antiperovskite Mn4N (#221) by SevenNet-l3i5 (machine-learned potential) -> bulk modulus K 177 GPa
BaTi2O5 (#62), biaxially strained by +1.5% in the (100) plane by r2SCAN -> electron band mass 2.22 m_e
C34H44 (#2) by rVV10 (remark: doubtful: the cell isn't fully relaxed) -> electron band mass 4.32 m_e
Ti3MoCo2Si2Ge (#46) by HSE12 (remark: doubtful: it includes the strain energy of another functional's geometry) -> energy difference ΔE with respect to the Pm ordered configuration 1.897 meV/atom
CoNi3Al2 (#47), 120° spin-spiral state by PBEsol -> total magnetic moment per atom 0.00 μ_B/atom
Y2NiPdGa (#44) by PET-OMat-S (machine-learned potential) -> lowest zone-center optical phonon frequency (negative if imaginary) 93.02 1/cm
InGa3Al4N2Sb6 (#8) by r2SCAN -> mean atomic volume 26.3 Å³/atom
VZn3 (P63/mmc) by SevenNet-0 (machine-learned potential) (remark: without LO-TO splitting) -> ω_max(Γ) 195 1/cm
C18H16N2O4 (#2) by EV93 (remark: doubtful) -> electron band mass 3.37 m_e
BaAu3Ni2 (P6/mmm) by MS1 -> formation energy per atom -0.28 eV/atom
NaS (#64), shear strain of +2.25% between the [100] and [010] directions by vdW-DF-cx -> hole eff. mass (directional harmonic avg.) 1.538 m_e
Heusler Ni2CuSn, biaxially strained by -1% in the (111) plane by r²SCAN+SOC -> average DOS within approximately ±0.2 eV of the Fermi level 0.512 states/eV per atom, average Fermi velocity 6.494 10⁵ m/s, strain energy Es 2.641 meV/atom, mean in-plane stress σ∥ (positive = tensile) -3.358 GPa